According to r2SCAN+rVV10, Pt7FeNi8 in Fmmm (on the lattice of Mn7FeNi8) has a density of states within about 0.4 eV of the Fermi energy of 0.945 states/eV per atom, a degree of spin polarisation around EF of -57.71 % and a highest spin magnetic moment among all atomic sites of 3.169 μ_B.

According to PBE0@PBE, In2Hf2O7 in C2/m has a calculated lowest direct bandgap of 4.890 eV.

According to MACE-MPA-0 (machine-learned potential), Pb₂ZrTiO₆ in Amm2 (remark: doubtful: it relaxed to a cell whose proportions differ from the given one's by over 8%) has a bulk modulus of 65 GPa. As measured, PbZr0.5Ti0.5O3 (alloy) has a bulk modulus of 76 GPa (ceramic, sample possibly porous).

At the vdW-DF2 level, Sn2Ge3Si3 in Cm (+1% uniaxial strain along [100]) shows a calculated energy gap of 0.00 eV.

At the GGA-PBEsol level, SnGeSi2O8 in Immm (at 3 GPa) shows a hole effective mass (harmonic mean over directions) of 1.295 m_e.

According to GGA-PBEsol, ScTaO₄ in I4₁md has an E_f of -3.26 eV per atom.

According to PBE0@PBE, paraelectric LiNbO₃ (+0.5% (112̄0) biaxial strain) has a calculated energy gap of 5.09 eV. In the lab, unstrained LiNbO3 (trigonal, R3c) shows a band gap of 4.2 eV (single crystal).

According to HSE06@PBE, sibirskite (CaHBO₃) (-2% (001) biaxial strain) has a calculated lowest direct bandgap of 6.755 eV.

At the rigid-ion Morse (force field) level, β-quartz GeO₂ shows an energy per atom referenced to the Pccn structure of -16.27 meV atom⁻¹.

According to GGA-PBEsol, CuZr in Pm3̄m has a magnetization M of 0.00 μB per atom.

At the GGA-PBE level, PdAuSn₈ in C222 (+2% (001) biaxial strain) shows a direction-averaged in-plane stress σip (positive for tension) of 1.223 GPa.

According to PET-MAD-S 1.6+D3(BJ) (machine-learned potential), spinel CdIn₂S₄ has an E_f of -0.90 eV per atom.

At the GGA-PBE level, Nb3Sn in Pm-3m (remark: doubtful) shows an average Fermi velocity of 2.932 10⁵ m/s.

At the GFN1-xTB (tight binding) level, AlB₃N₄ in Pmm2 (at p = 1 GPa) (remark: doubtful) shows a hole effective mass (harmonic mean over directions) of 1.345 m_e.

According to CHGNet 0.3.0 (machine-learned potential), ordered ZnS₀.₅Se₀.₅ in P3m1 has a volume per atom of 21.9 Å³/atom.

According to SevenNet-l3i5+D3(BJ) (machine-learned potential), Sn₂GeSiO₈ in Cmmm (+0.75% [010] uniaxial strain) has a volume per atom of 10.5 Å³/atom.

According to GGA-PBEsol, Cu3In2AlO6 in C2/m (+3% biaxial strain in the (001) plane) has a lattice constant a of 11.90 Å, a unit cell dimension b of 3.231 Å, a cell parameter along the c axis of 9.094 Å, a crystal density of 5.885 g/cm³, an average distance from each atom to its closest neighbor of 1.920 Å and a minimum first-shell distance around Al of 1.905 Å.

According to PET-MAD-S 1.6 (machine-learned potential), NaSrP in P-62m (+1% biaxial strain in the (0001) plane) has an elastic strain energy of 1.294 meV atom⁻¹ and a direction-averaged in-plane stress σip (positive for tension) of 0.807 GPa.

At the r²SCAN level, Al3P2As in P-3m1 shows a density of states within about 0.2 eV of the Fermi energy of 0.250 states/eV per atom.

According to GGA-PBEsol, Fe₃Co₂Ni₇ in P4̄m2 has a density of states within about 0.4 eV of the Fermi energy of 0.811 states/eV per atom, a degree of spin polarisation around EF of -51.09 % and a highest spin magnetic moment among all atomic sites of 2.758 μ_B.

According to GGA-PBEsol, SnCdO₂ in P4mm has a density of states within about 0.4 eV of the Fermi energy of 0.300 states/eV per atom.

According to r²SCAN, Ba₂ZrTiO₆ in P4/mmm (+1% [001] uniaxial strain) has a lattice constant a of 4.108 Å, a cell parameter along the c axis of 8.247 Å, a crystal density of 6.081 g/cm³, an average distance from each atom to its closest neighbor of 2.184 Å, a minimum first-shell distance around O of 1.960 Å and a distance from O to its farthest first-shell neighbor of 2.164 Å.

According to PET-OMAD-S (machine-learned potential), PbCd5Se6 in P3m1 (-1.2% biaxial strain in the (0001) plane) has an elastic strain energy of 1.870 meV atom⁻¹ and a direction-averaged in-plane stress σip (positive for tension) of -0.844 GPa.

According to CHGNet 0.3.0 (machine-learned potential), diaboleite (H₄Pb₂CuO₄Cl₂) (-2% (001) biaxial strain) has an elastic strain energy of 2.324 meV atom⁻¹ and a direction-averaged in-plane stress σip (positive for tension) of -1.153 GPa.